DFT (PBEsol) gives Hf4RhPd (space group Cmmm) an elastic-constant Debye temperature TD of 275.0 K.
r2SCAN meta-GGA predicts that Bi₆Sb₄SeS (space group C2/m) has an elastic-constant Debye temperature TD of 148.4 K.
DFT (PBEsol) predicts that CsRbTe₃ (space group Cmc2₁) has an elastic-constant Debye temperature TD of 131.4 K.
DFT (PBEsol) gives Mo2RuNi (space group I4/mmm) an elastic-constant Debye temperature TD of 490.2 K.